DFT results

When Sr$_{3}$AsBi (Pmmn) is calculated with HSE06 hybrid DFT, the a-axis lattice constant is 4.830 Å, the unit cell dimension b is 7.708 Å, the c lattice constant is 9.799 Å, the mass density is 4.978 g cm⁻³, the average nearest-neighbour interatomic distance is 3.191 Å and the minimum interatomic distance is 3.159 Å. When InGa2Al3P6 (P1) is calculated with r2SCAN meta-GGA, the a-axis lattice constant is 5.546 Å, the unit cell dimension b is 6.770 Å and the c lattice constant is 7.826 Å. When In substituting for Au (next to 10 Au and 2 Sn) in Au5Sn (R32) (1 in 20) is calculated with r2SCAN meta-GGA (remark: doubtful: the k-mesh, or the interpolation on it, may be too coarse), the a-axis lattice constant is 5.180 Å and the c lattice constant is 14.41 Å. When Ba substituting for K in Rb4K2Fe2O5 (Cm) (1 in 4) is calculated with DFT (PBEsol), the a-axis lattice constant is 6.967 Å, the unit cell dimension b is 11.38 Å, the c lattice constant is 6.880 Å, the ⟨d$_{NN}$⟩ (dopant site, 4-fold coordination) is 2.542 Å and the relative change in volume per atom is 0.584 %. We ran DFT (PBEsol) on Sn substituting for Ga in Fe4Ir2GaGe (P-4m2) (1 in 4) and found that its a-axis lattice constant is 4.151 Å, its c lattice constant is 5.896 Å, its ⟨d$_{NN}$⟩ (dopant site, 8-fold coordination) is 2.614 Å and its relative change in volume per atom is 1.636 %. We ran DFT (PBEsol) on a substitutional Ba impurity at the Cs site in Cs$_{2}$NaCeCl$_{6}$ (Fm$\bar{3}$m) (1 in 8) and found that its a-axis lattice constant is 10.84 Å, its ⟨d$_{NN}$⟩ (dopant site, 12-fold coordination) is 3.565 Å and its relative change in volume per atom is -0.471 %. When LaPt$_{4}$CuGa$_{2}$ (R$\bar{3}$m) is calculated with r2SCAN meta-GGA, the a-axis lattice constant is 4.253 Å, the c lattice constant is 26.72 Å, the mass density is 13.36 g cm⁻³, the average nearest-neighbour interatomic distance is 2.624 Å and the minimum interatomic distance is 2.524 Å. We ran r2SCAN meta-GGA on a substitutional Hf impurity at the Ti site in Ti$_{2}$VO$_{5}$ (C2/c) (1 in 8) and found that its a-axis lattice constant is 10.21 Å, its unit cell dimension b is 5.065 Å, its c lattice constant is 7.132 Å, its ⟨d$_{NN}$⟩ (dopant site, 6-fold coordination) is 2.084 Å and its relative change in volume per atom is 1.920 %. When a substitutional Si impurity at the Ag site in L12 Pt$_{3}$Ag (1 in 8) is calculated with r2SCAN meta-GGA, the a-axis lattice constant is 3.956 Å, the ⟨d$_{NN}$⟩ (dopant site, 12-fold coordination) is 2.740 Å and the relative change in volume per atom is -0.862 %. We ran HSE06 hybrid DFT on RaCoO$_{6}$At (P312) and found that its a-axis lattice constant is 5.169 Å, its c lattice constant is 6.047 Å, its mass density is 7.014 g cm⁻³, its average nearest-neighbour interatomic distance is 2.013 Å and its minimum interatomic distance is 1.910 Å. When a substitutional Si impurity at the Ga site in In$_{2}$GaAl$_{3}$As$_{6}$ (P1) (1 in 4) is calculated with r2SCAN meta-GGA, the a-axis lattice constant is 4.114 Å, the unit cell dimension b is 8.244 Å, the c lattice constant is 9.182 Å, the ⟨d$_{NN}$⟩ (dopant site, 4-fold coordination) is 2.415 Å and the relative change in volume per atom is 0.218 %. We ran HSE06 hybrid DFT on a substitutional Bi impurity at the Sb site (8-fold site) in RbSb (P2$_{1}$/c) (1 in 16) and found that its a-axis lattice constant is 7.507 Å, its unit cell dimension b is 7.222 Å, its c lattice constant is 14.01 Å, its ⟨d$_{NN}$⟩ (dopant site, 2-fold coordination) is 2.945 Å and its relative change in volume per atom is 0.467 %. We ran r2SCAN meta-GGA on MgCd4ZnTe6 (P3m1) and found that its a-axis lattice constant is 4.564 Å and its c lattice constant is 22.55 Å. When a substitutional Pb impurity at the Zr site in Hf$_{3}$Zr$_{2}$CN$_{4}$ (C2/m) (1 in 6) is calculated with r2SCAN meta-GGA, the a-axis lattice constant is 5.646 Å, the unit cell dimension b is 3.260 Å, the c lattice constant is 13.54 Å, the ⟨d$_{NN}$⟩ (dopant site, 6-fold coordination) is 2.515 Å and the relative change in volume per atom is 2.846 %. We ran r2SCAN meta-GGA on Br substituting for Te in MgGa2Te4 (I-4) (1 in 20) and found that its a-axis lattice constant is 6.173 Å, its c lattice constant is 12.02 Å, its ⟨d$_{NN}$⟩ (dopant site, 3-fold coordination) is 2.756 Å and its relative change in volume per atom is 0.146 %. When C substituting for N (site 3 of 7) in YSc5InN7 (Cm) (1 in 28) is calculated with r2SCAN meta-GGA, the a-axis lattice constant is 10.26 Å, the unit cell dimension b is 4.597 Å, the c lattice constant is 7.261 Å, the ⟨d$_{NN}$⟩ (dopant site, 6-fold coordination) is 2.296 Å and the relative change in volume per atom is 0.453 %.